Computed values

When arsenic replacing silicon at the interface between WSi2(110) and Si(111) (1.95×10¹⁴ per cm²) is calculated with r2SCAN (remark: an idealized interface; this method failed its lab check), the Δφ_Bn, doped minus clean interface is -0.26 eV.
We ran dielectric-dependent PBE0 on the amorphous Nb2O5–WS2 monolayer interface (remark: a learned potential made the glass; this method failed its lab check) and found that its calculated forbidden gap width of the dielectric is 5.268 eV.
We ran r²SCAN with hybrid band edges on the amorphous Ba2In2O5–4H-SiC interface (remark: a learned potential made the glass) and found that its valence-band offset ΔE_v (barrier for holes from 4H-SiC into Ba2In2O5) is 1.865 eV.
We ran r²SCAN+rVV10 on a film of C2/m TaAs2 (100) on Pm-3m YbIn (110) and found that its work per unit area to separate the interface into two free surfaces is 2.17 J m-2, its shortest interatomic distance across the interface is 2.66 Å and its interfacial contact potential is 1.41 eV.